{"formula": "AlGa4As5(11-20) surface", "sg": "Cm, monoclinic", "case": "6.0 Å film", "xc": "r²SCAN", "conduction band minimum below the vacuum level [eV]": 4.79}
{"formula": "NbTaRb2O6", "sg": "I4mm, tetragonal", "xc": "PBE", "calculated density [g/cm³]": 5.282, "average nearest-neighbor distance [angstrom]": 2.101, "length of lattice vector a [angstrom]": 5.439, "cell parameter along the c axis [angstrom]": 11.49, "mean bond length at the Nb site for 5-fold coordination [angstrom]": 1.945, "mean bond length at the Ta site for 5-fold coordination [angstrom]": 1.954}
{"formula": "InScO3", "sg": "R-3, rhombohedral", "xc": "MACE-MPA-0 (machine-learned potential)", "V/N [Å3/atom]": 12.6}
{"formula": "AlGa2P2As(0 1 0) surface", "sg": "Cm, monoclinic", "case": "5.9 Å film", "xc": "PBE0@PBE", "computed E_gap [eV]": 1.70}